Computed values

HSE06 run on Ir4NiPd3Si4 (I-42m) finished: calculated band-gap energy = 0.0 eV